Calculated properties

1. thermal ALD of TiN on N/Ti-terminated TiN(100) from Ti(C6H6)2, then N2H4, doses: 10 Pa for 2 s then 100 Pa for 10 s, with 5 s purges: a mean-field microkinetic model on rev-vdW-DF2 (worse than guessing on published processes) (remark: this model missed its lab check; the model lacks some of a nitride's states, so a lack of growth may be false; growth from the precursor alone may be false; the model has no sink for the precursor's carbon, so any that stays limits growth; no growth of TiN; that may be false, as this functional puts deposition too far uphill; the lack of growth may be false, as a ligand can't leave in the model) net N GPC at 100 °C 0.00 atoms/nm², net Ti GPC at 100 °C 0.00 atoms/nm², net N GPC at 200 °C 0.00 atoms/nm², net Ti GPC at 200 °C 0.00 atoms/nm², net N GPC at 300 °C 0.090 atoms/nm², net Ti GPC at 300 °C 0.090 atoms/nm²
2. SiGe:Zn (F-43m, [Zn] = 1.5×10²¹ cm⁻³, 6.25% of the Si sublattice), ordered alloy phase, periodic dopants in the neutral charge state, undoped r2SCAN lattice vectors, spin-orbit effects omitted: HSE06 on r2SCAN geometries (remark: not checked against measurements) EV(doped) − EV(undoped) with the host cores aligned 0.442 eV, Bloch character retained by the valence band edge 82 %, Zn character at the top of the valence band 7.0 %, ΔEC on doping (host-core aligned) 0.144 eV, spectral weight retained by the conduction band edge 97 %, zinc character of the conduction band edge 1.9 %
3. wurtzite beryllia, Mg replacing Be (Mg_Be), in the q = -2 charge state: HSE06 (partly with r2SCAN force constants) + T-matrix (remark: not checked against measurements; the defect's scattering is probably a little low; a charged defect's resonance can depend on the cell's size) ν_res, lowest resonant scattering frequency of phonons, sharp or broad, from phase shifts 3.6 THz
4. (101) surface of α-cristobalite SiO2 with 4.9 Q³ silanols/nm², band of the umbrella of CH3 bonded to O (3 modes per cell) at the reacting site before the step O-Hf(OMe)3* + H2O → O-Hf(OH)(OMe)2* + MeOH (earlier: Hf(OMe)4 monomer binds at O-H and loses OMe as MeOH), supercell cross-section 1.6 nm²: rev-vdW-DF2 (remark: such values missed their lab check in r2SCAN+rVV10) intensity-weighted mean harmonic frequency 1427 cm⁻¹